First-principles data

## BiCa2I (R-3m)
r²SCAN+rVV10 results
average volume per atom: 35 Å3/atom

## Ba2ISb (R-3m)
r²SCAN+rVV10 results
average volume per atom: 45 Å3/atom